First-principles data

MoNi5 [Cmmm], Fe substituting for Ni (site 3 of 3), 1 in 30 | DFT (r2SCAN) | substitution energy: 0.19 eV
HfV3Ga2N2 [P3m1], P substituting for N (next to 3 Hf and 3 V), 1 in 8 | DFT (LDA) (remark: doubtful: it includes the strain energy of another functional's geometry) | substitution energy: 3.93 eV
TaTe2, Nb atom occupying a Ta lattice site (NbTa) in a sheet, 1-in-12 replacement | DFT-PBEsol (remark: doubtful: the cells may differ in a second way, such as a distortion that only some of them made, so their differences needn't come from the stated change) | substitution energy: -0.54 eV
Fe5Rh [No. 12], (100) slab, film thickness 17.2 Å | r2SCAN+rVV10 (remark: doubtful: it includes the strain energy of another functional's geometry) | surface energy: 2.82 J/m²
BaFeCuGa5 [C2/m] | DFT-PBEsol | mean distance from Fe to its 7 nearest neighbours: 2.432 Å | mean distance from Cu to its 7 nearest neighbours: 2.523 Å
LaFe2Si [No. 166] | DFT-PBEsol | density of states within about 0.2 eV of the Fermi level: 0.611 states/eV per atom | mean Fermi velocity: 3.311 10⁵ m/s | spin polarisation near the Fermi level: 2.85 % | shear modulus (Hill average): 46.70 GPa | Young's modulus (Hill average): 123.0 GPa | elastic constant C11: 252.0 GPa
BaIrGeO6 [No. 149], (11-20) slab, film thickness 10.2 Å | DFT (LDA) (remark: not the ground state) | density of states within about 0.2 eV of the Fermi level: 0.526 states/eV per atom | spin polarisation near the Fermi level: 2.90 % | largest spin moment on one atom: 1.154 μB
BaSrMg2Si2 [No. 99], P atom occupying a Si lattice site (PSi) (site 2 of 2), 1-in-16 replacement | DFT (r2SCAN) | substitution energy: -1.31 eV
HfNiSi3 [No. 65] | DFT-PBEsol | volume: 14.6 Å³ per atom
V2CoOs [No. 123] | hybrid DFT (HSE06) | calculated band gap: 0.00 eV
InCu3Ga4O8 [No. 25], neutral In antisite on the Ga site (InGa) (site 1 of 2), relative to the pure elements, supercell of 32 atoms | DFT (LDA) (remark: doubtful: it includes the strain energy of another functional's geometry) | defect formation energy: 1.48 eV
Ti4AlSiC2 [No. 187], (11-20) slab, film thickness 7.6 Å | HSE12 | calculated band gap: 0.00 eV